According to GGA-PBEsol, CuNiO2 in R-3m has a mean atomic volume of 10 Å³/atom.